First-principles data

Task: estimate the r²SCAN+rVV10 result for the band of the Si-H stretch of SiH2 bonded to C and Si (2 modes per cell) at the reacting site after the step SiH3CH3(g) → SiH2CH3* + H* (at the two atoms of one dimer (bare Si and bare Si)) on adsorbate-free Si(001)-(2x1) (2.4 nm² cell) (remark: the product may have lower forms).
Answer: mean bond distance of the stretching bonds 1.490 Å and Cartesian interatomic force constant along the bond 16.1 eV/Å²

Q: What does ωB97M-V//ωB97X-D3(BJ) give for gaseous C7F8 (name: octafluorotoluene)?
A: The C 2p character of the orbital vacated on vertical ionization is 72 %, the F 2p character of the orbital vacated on vertical ionization is 24 %, the proportion of the orbital vacated on vertical ionisation lying outside the occupied shells of the free atoms is 5 % and the root-mean-square radius of the orbital emptied on vertical ionisation is 1.9 Å.